DFT results

Formula  Space group  Method  Result
Hf3InC2 MAX phase  -  r2SCAN  atomic volume 15.9 Å³/atom
zinc-blende GaAs  F-43m  r2SCAN  magnetic moment per atom 0.00 μB per atom
MgAs4(103) (P41212) covered by LaAlO3(10-14) (R-3c)  -  r²SCAN+rVV10 with HSE06 band edges  valence-band offset (LaAlO3 minus MgAs4) -3.09 eV; conduction-band offset (LaAlO3 minus MgAs4) 0.750 eV
MoS2(0001) (R3m) covered by MoO3(100) (Pnma)  -  r²SCAN+rVV10 with HSE06 band edges  valence-band offset (MoO3 minus MoS2) -2.35 eV; conduction-band offset (MoO3 minus MoS2) -0.562 eV